Computed values

MgZn2Se3 (space group I-4m2) by HSE03 → m_e* 0.15 m_0